crystal	theory	remark	electronic reaction energy [eV]	reaction free energy with each gas at 1 bar (200 °C) [eV]	reaction free energy with each gas at 1 bar (300 °C) [eV]	reaction free energy with each gas at 1 bar (400 °C) [eV]
the reaction Co2(CO)8(g) + SiH2I2(g) → Co2Si(s) + 8 CO(g) + 2 HI(g)	rev-vdW-DF2	this method missed its lab check, putting depositions too far uphill	6.23	0.32	-0.80	-1.90
the reaction 3 MoO2Br2(g) + 12 SiH3Cl(g) → MoSi2(s) + 2 MoOBr3(g) + 6 SiCl2(g) + 4 SiO(g) + 18 H2(g)	r²SCAN+rVV10//rev-vdW-DF2	this method missed its lab check, putting depositions too far uphill	15.03	5.05	3.19	1.30